Calculated properties

Compound & Space group & Case & Method & Result \\
\hline
MnTi(SO4)3 & R3c & at 300 K & r2SCAN+U & 90% thermal conductivity accumulation frequency 298 1/cm \\
NaZn(CO3)(OH) & Pc & at 300 K & r2SCAN & 50% thermal conductivity accumulation frequency 66 1/cm \\
LiNO3 & R-3c & at 300 K & r2SCAN & 50% thermal conductivity accumulation frequency 114 1/cm \\
cubic LaCu7O12 & Im-3, no. 204 & T/K = 600 & r2SCAN & 50% thermal conductivity accumulation frequency 72 1/cm; 90% thermal conductivity accumulation frequency 209 1/cm \\